Task: estimate the PBEsol ΔSCF on r2SCAN geometries result for Zn_Si-Zn_Si in Si-I (charge -2, atom: Si with 1 Zn at 2.33 Å and 3 Si at 2.33 to 2.36 Å, 2.3 Å from the defect) (remark: such values missed their lab check; one k-point can split like atoms by about 0.3 eV; the frozen core may make Si's shifts 10 to 20% too large).
Answer: Si 2p core-level shift relative to the perfect crystal -1.05 eV

Task: estimate the PBEsol result for wurtzite-phase Al0.75Sc0.25N in which arsenic occupies 8.33% of the anion positions (stress-free, one quasi-random Al36Sc12N44As4 cell, single domain) (remark: not checked against measurements).
Answer: elastic stiffness constant C11 287 GPa, elastic stiffness constant C12 142 GPa, elastic stiffness constant C13 108 GPa, elastic stiffness constant C33 221 GPa and elastic stiffness constant C44 88 GPa